Formula; Symmetry; System; Method; Remark; Result
BiIn₃S₄; No. 9; interstitial H atom (Hᵢ); a hydrogen-like model (on r2SCAN+rVV10's band mass); a hydrogen-like estimate; "distance of the deepest charge transition level from the closer band edge 0.01 eV; donor transition level below the conduction band minimum 0.01 eV"
NbOBr₂Cl; No. 5; W substituting for Nb (WNb); the study of a defect in HSE06 (with r2SCAN+rVV10's lattice and size correction); -; "HSE06 defect acceptor level above the VBM 3.00 eV; HSE06 trap depth of the deepest defect level, relative to the nearest band edge 1.59 eV; E_C − E_D of the dopant (HSE06) 1.59 eV"
CaSnGeO₅ (110); No. 2; -; r2SCAN; -; surface energy per unit area 0.9 J/m2
AgSbTeO₆; No. 163; -; G0W0@r2SCAN; -; G0W0 electron lifetime at 15 eV above the CBM 3.01 fs
LaRhTeO₆ (101̄3); No. 163; -; r2SCAN; may be polar; surface energy per unit area 1.3 J/m2
SmZnPO; R-3m; -; HSE06; 4f levels left out; calculated E_g 2.0 eV
ordered Cd₀.₈Zn₀.₂Te; No. 82; -; the study of doping limits (r2SCAN+rVV10, against HSE06's band edges); -; "p-type pinning level E_pin − E_VBM -0.32 eV; CBM energy minus n-type Fermi-level pinning energy -0.13 eV"
FeCo₃Al₂ (103); No. 123; -; r2SCAN; -; surface energy per unit area 2.5 J/m2